[PBEsol] F GB diffusion in fcc Rh (along the Σ3(111)[1-10] STGB) (remark: the same calculation in r2SCAN missed its lab check): energy difference between substitutional F and the most stable state of F there = 0.00 eV, relative energy of the substitutional F–vacancy pair on Rh sites, referenced to the most stable F state there = 0.78 eV, energy of F in the interstitial position above its ground-state configuration there = 1.68 eV
[r2SCAN] F diffusion along the Σ17 (530)[001] symmetric tilt grain boundary in bcc Mo (remark: this method missed its lab check): energy difference between substitutional F and the most stable state of F there = 0.03 eV, energy of F in the interstitial position above its ground-state configuration there = 0.00 eV